Computed values

[rVV10] hexagonal WHfS4 (P-6m2, No. 187), lattice fixed to that of WMoS4: lowest zone-center optical phonon frequency (negative if imaginary) = 21.64 cm-1
[HISS] TiN2O6F2 (P-3): theoretical minimum vertical band gap = 5.237 eV
[r2SCAN+D3(BJ)] MgPt3Se8 (R-3m): E_form = -0.44 eV atom⁻¹
[r2SCAN] monoclinic Ga2S2Se (Cc, No. 9), -2% (001) biaxial strain: lowest zone-center optical phonon frequency (negative if imaginary) = 65.17 cm-1